Simulation summary

## B2 Fe3 Nb1 in Cmmm
r2SCAN results
E_f: -0.2 eV/atom

## Co2 In3 Y3 in Amm2
r2SCAN results
E_f: -0.4 eV/atom

## Co3 Y4 in R-3m
r2SCAN results
E_f: 0.0 eV/atom

## Mn1 O6 Rh1 Ti1 in P-31c
r2SCAN+U results
E_f: -1.9 eV/atom

## Ba5 Er8 O21 Zn4 in I4/m
r2SCAN results
E_f: -3.2 eV/atom

## Cu1 Mg1 Sn1 in P6_3mc
r2SCAN results
E_f: -0.1 eV/atom

## Mn1 O6 Pt1 Ti1 in P-31c
r2SCAN+U results
E_f: -1.9 eV/atom

## Ag4 Cu2 Sr3 in C2/m
r2SCAN results
E_f: -0.2 eV/atom

## Ti3Pt3Al2 in P63/mcm
r2SCAN results
E_f: -1.0 eV/atom

## Cl6 Cr1 Ga1 In2 in R-3
r2SCAN+U+rVV10 results
E_f: -1.1 eV/atom

## Pd1 Ti3 Zn6 in P2_1/m
r2SCAN results
E_f: -0.3 eV/atom

## La3 P2 Rh9 in P-3m1
r2SCAN results
E_f: -0.8 eV/atom

## Cu1 H6 Rh1 Sr1 in P312
r2SCAN results
E_f: -0.3 eV/atom

## B2 Ge1 Mg2 Rh5 in P4/mbm
r2SCAN results
E_f: -0.7 eV/atom

## Ag1 K1 O4 P1 in Pna2_1
r2SCAN results
E_f: -1.8 eV/atom

## Co1 Fe1 Mg14 O16 in P4/mmm
r2SCAN+U results
E_f: -2.8 eV/atom

## C22H38O6 in P1
r2SCAN+rVV10 results
E_f: -0.3 eV/atom

## Ge2 Li1 Sr1 in Pnma
r2SCAN results
E_f: -0.6 eV/atom

## Au1 In1 Pd3 in Cmcm
r2SCAN results
E_f: -0.3 eV/atom

## Cd1 F4 K1 Tl1 in I4mm
r2SCAN results
E_f: -2.4 eV/atom

## Al3 Hf2 Ni1 in R-3m
r2SCAN results
E_f: -0.6 eV/atom

## ordered Sr0.5Ca1.5PbTe3 in C2/m
r2SCAN+rVV10 results
E_f: -1.4 eV/atom

## Mo2Co3Si Laves phase
r2SCAN results
E_f: -0.2 eV/atom

## Cd3 Cl8 Tl2 in C2/m
r2SCAN+rVV10 results
E_f: -1.4 eV/atom